Computed values

When the reaction CHCHCHCHCCHCH* + O* → CHCHCCHCHCHC* + OH* on the Rh(100) surface is calculated with r²SCAN+rVV10//rev-vdW-DF2 (remark: the same calculation in rev-vdW-DF2 missed its lab check), the reaction barrier referenced to the separately adsorbed reactants is 0.94 eV.